Calculated properties

r²SCAN+rVV10 gives one H2O molecule in hydrogenated amorphous silicon carbonitride (SiCN:H) with 21% H (modelled as Si46N32C26H28) (at one cell's lowest site, centred 2.05 Å from the nearest atom of the undisturbed glass, closest contact H to H 2.00 Å, at rest) (remark: the glass is a bond-switching model; for the intact gas, which may also react with the glass) a 7th highest harmonic normal-mode frequency of the gas species with the glass network fixed of 200 cm^-1, a 8th highest harmonic normal-mode frequency of the gas species with the glass network fixed of 170 cm^-1 and a 9th highest harmonic normal-mode frequency of the gas species with the glass network fixed of 100 cm^-1.
r²SCAN+rVV10 gives one Cl2 molecule in Si28B6P4O75 model of BPSG with three B and two P for every 14 Si (at one cell's bottleneck, in a ring of 11 Si, 2 B, 1 P and 14 O atoms, centred 1.82 Å from the nearest atom of the undisturbed glass, closest contact Cl to O 2.68 Å, at the transition state) (remark: the glass is a bond-switching model) an ω_harm of the guest (highest mode, fixed host) of 570 cm^-1, a 2nd highest harmonic frequency from the guest-only partial Hessian of 210 cm^-1, an ω_harm of the guest (3rd highest mode, fixed host) of 150 cm^-1, a 4th highest harmonic normal-mode frequency of the gas species with the glass network fixed of 120 cm^-1 and a 5th highest harmonic normal-mode frequency of the gas species with the glass network fixed of 80 cm^-1.
r²SCAN+rVV10 predicts that one CO molecule in porous organosilicate glass (SiCOH) with a CH3:Si ratio of 2:3 (Si27C18O45H54 model) (at one cell's bottleneck, centred 3.02 Å from the nearest atom of the undisturbed glass, closest contact O to H 2.97 Å, at the transition state) (remark: the glass is a bond-switching model; a lower path may be missing; the top is approximate, as no saddle converged) has an ω_harm of the guest (highest mode, fixed host) of 2190 cm^-1, a 2nd highest harmonic frequency from the guest-only partial Hessian of 50 cm^-1 and an ω_harm of the guest (3rd highest mode, fixed host) of 40 cm^-1.
r²SCAN+rVV10 gives one CH4 molecule in hybrid organosilica glass (SiCOH) with CH2 substituted for one in four bridging oxygens (simulation cell Si32C16O48H32) (at one cell's lowest site, centred 2.81 Å from the nearest atom of the undisturbed glass, closest contact H to H 2.49 Å, at rest) (remark: the glass is a bond-switching model) a 13th highest harmonic normal-mode frequency of the gas species with the glass network fixed of 80 cm^-1.